Crystal	Symmetry	Case	Theory	Remark	Result
Th2O(PO4)2	Cmce	O vacancy, site 4a at 0 0 0	r2SCAN with HSE06 band edges	-	unpaired electrons (charge +2) 0.00; unpaired electrons (charge +1) 1; unpaired electrons (charge 0) 0.00; unpaired electrons (charge -1) 1
ordered Mg0.5Zn0.5Se	R3m	Zn_Se defect, 3a site at (0, 0, 0.13)	r2SCAN+rVV10 with HSE06 band edges	-	unpaired electrons (charge +2) 0.00; unpaired electrons (charge +1) 1; unpaired electrons (charge 0) 0.00; unpaired electrons (charge -1) 1
CsSbH2Cl8	P-1	Sr on Cs's site	r2SCAN+rVV10 with HSE06 band edges	-	unpaired electrons (charge +1) 0.00; unpaired electrons (charge 0) 1; unpaired electrons (charge -1) 0.00
K2TeI6	P21/c	V_K defect	r2SCAN+rVV10 with HSE06 band edges	further charges may be stable	unpaired electrons (charge 0) 1; unpaired electrons (charge -1) 0.00
BaSe2	C2/c	As_Se defect	r2SCAN+rVV10 with HSE06 band edges	-	unpaired electrons (charge +1) 0.00; unpaired electrons (charge 0) 1; unpaired electrons (charge -1) 0.00
hexagonal Y2O3	P-3m1	Y_i defect	r2SCAN with HSE06 band edges	-	unpaired electrons (charge +3) 0.00; unpaired electrons (charge +2) 1; unpaired electrons (charge +1) 2; unpaired electrons (charge 0) 1; unpaired electrons (charge -1) 0.00
CuAlS2	P-4m2	interstitial Al	r2SCAN with HSE06 band edges	-	unpaired electrons (charge +3) 0.00; unpaired electrons (charge +2) 1; unpaired electrons (charge +1) 0.00; unpaired electrons (charge 0) 1; unpaired electrons (charge -1) 0.00
YBiSe3	P21/m	Bi_Se defect, site multiplicity 2, Wyckoff letter e, coordinates 0.75 0.25 -0.02	r2SCAN+rVV10 with HSE06 band edges	further charges may be stable	unpaired electrons (charge +3) 0.00; unpaired electrons (charge 0) 1; unpaired electrons (charge -1) 0.00